DFT results

We ran GW (G₀W₀@PBE) on zinc-blende AlP [F-43m] and found that its calculated energy band gap is 2.39 eV. As measured, it has a band gap of 2.5 eV (300 K). When AgP2 [P21/c] (+1.5% shear strain between [001] and [010]) is calculated with SevenNet-0 (machine-learned potential) (remark: without LO-TO splitting), the top zone-centre optical mode is 345 1/cm. When Ca3Zn6As3BiP2 [#157] is calculated with TPSS, the calculated minimum direct band gap is 0.425 eV. When ZrHfO4 [P-4m2] (+2% biaxial strain in the (001) plane) is calculated with RPBE, the total energy per atom referenced to zero strain is 14.07 meV per atom and the direction-averaged in-plane stress σip (positive for tension) is 9.675 GPa. We ran DFT-LDA on AlSiGeNbO8 [#119] and found that its elastic modulus C13 is 168.6 GPa, its elastic modulus C33 is 468.6 GPa, its elastic modulus C44 is 51.67 GPa, its Poisson's ratio (Voigt–Reuss–Hill average) is 0.360, its polycrystalline longitudinal sound velocity is 8.306 km/s and its polycrystalline transverse sound velocity is 3.881 km/s. When zinc-blende CdTe [#216] (-3% biaxial strain in (001), no Poisson relaxation) is calculated with PW91, the total energy per atom referenced to zero strain is 16.72 meV per atom and the direction-averaged in-plane stress σip (positive for tension) is -2.585 GPa. We ran PET-OMat-S (machine-learned potential) on PbSiGe2 [#8] and found that its atomic volume is 27.3 Å³/atom. When TiWTa2 [C2/c] is calculated with EAM (force field), the arithmetic mean of the Voigt and Reuss shear moduli is 74.57 GPa, the E_VRH is 197.3 GPa, the maximum phonon frequency at Γ (simulation cell) is 301.5 1/cm and the total energy with respect to the C2/m configuration with 44% unlike-atom pairs is 1.535 meV per atom.